Computed values

Task: estimate the r2SCAN result for Au5CuY6 [Cmmm, orthorhombic].
Answer: optical dielectric constant (real part, 633 nm) -3.4 and ε_2 at 633 nm 5.3

Task: estimate the r2SCAN result for Hf2PS [R3m].
Answer: optical dielectric constant (real part, 633 nm) -7.6 and ε_2 at 633 nm 24

Q: What does r2SCAN give for ZnAg4Mg5 [P4/mmm, tetragonal]?
A: The optical dielectric constant (real part, 633 nm) is -22 and the ε_2 at 633 nm is 17.

Task: estimate the r2SCAN+rVV10 result for MgLa3N [Pm-3m, cubic].
Answer: optical dielectric constant (real part, 633 nm) -6.0 and ε_2 at 633 nm 18

Task: estimate the r2SCAN result for PdIr [Pmmn, orthorhombic].
Answer: optical dielectric constant (real part, 633 nm) -30 and ε_2 at 633 nm 35

Task: estimate the r2SCAN result for InNb14Ti [P4/mmm, tetragonal].
Answer: optical dielectric constant (real part, 633 nm) -11 and ε_2 at 633 nm 23

Q: What does r2SCAN+rVV10 give for Bi2Y4N [I4/mmm, tetragonal]?
A: The optical dielectric constant (real part, 633 nm) is 2.6 and the ε_2 at 633 nm is 5.6.

Task: estimate the r2SCAN result for Zr2FeIr [Fm-3m].
Answer: optical dielectric constant (real part, 633 nm) 3.7 and ε_2 at 633 nm 18

Q: What does r2SCAN+rVV10 give for dicopper antimonide [C2/m, monoclinic]?
A: The optical dielectric constant (real part, 633 nm) is -13 and the ε_2 at 633 nm is 19.

Task: estimate the r2SCAN result for Ir2MnHf4 [R-3m, rhombohedral].
Answer: optical dielectric constant (real part, 633 nm) 11 and ε_2 at 633 nm 17

Q: What does r2SCAN give for Ga4CuNi [I4/mcm, tetragonal]?
A: The optical dielectric constant (real part, 633 nm) is -7.0 and the ε_2 at 633 nm is 17.

Task: estimate the r2SCAN result for YFe4Ga [F-43m].
Answer: optical dielectric constant (real part, 633 nm) 3.6 and ε_2 at 633 nm 21

Task: estimate the r2SCAN result for Ag3Mg9Y [C2/m, monoclinic].
Answer: optical dielectric constant (real part, 633 nm) -10 and ε_2 at 633 nm 17

Task: estimate the r2SCAN result for Au5RhMg6 [Cmmm, orthorhombic].
Answer: optical dielectric constant (real part, 633 nm) -18 and ε_2 at 633 nm 17

Q: What does r2SCAN give for Zn2Ni4Y3 [C2/m, monoclinic]?
A: The optical dielectric constant (real part, 633 nm) is -3.0 and the ε_2 at 633 nm is 18.

Q: What does r2SCAN give for NbTiSi [Pnma, orthorhombic]?
A: The optical dielectric constant (real part, 633 nm) is 2.1 and the ε_2 at 633 nm is 24.

Task: estimate the r2SCAN result for In3NiSr [I4mm, tetragonal].
Answer: optical dielectric constant (real part, 633 nm) -5.4 and ε_2 at 633 nm 14

Q: What does r2SCAN give for Rh2CrV [P4/mmm, tetragonal]?
A: The optical dielectric constant (real part, 633 nm) is -9.1 and the ε_2 at 633 nm is 42.

Q: What does r2SCAN give for MgGa [Pmma]?
A: The optical dielectric constant (real part, 633 nm) is -24 and the ε_2 at 633 nm is 13.

Q: What does r2SCAN+rVV10 give for InBi3Ag3Se8 [R-3m, rhombohedral]?
A: The optical dielectric constant (real part, 633 nm) is 23 and the ε_2 at 633 nm is 13.

Task: estimate the r2SCAN result for Zn4Cu8La [I4/mmm, tetragonal].
Answer: optical dielectric constant (real part, 633 nm) -15 and ε_2 at 633 nm 13

Q: What does r2SCAN give for Pd6BaAs4 [P-6m2, hexagonal]?
A: The optical dielectric constant (real part, 633 nm) is -4.3 and the ε_2 at 633 nm is 11.

Q: What does r2SCAN give for Ga3Ir5 [Cmmm, orthorhombic]?
A: The optical dielectric constant (real part, 633 nm) is -0.64 and the ε_2 at 633 nm is 21.

Task: estimate the r2SCAN result for Mg2MoPd9 [P4/mmm].
Answer: optical dielectric constant (real part, 633 nm) -9.2 and ε_2 at 633 nm 25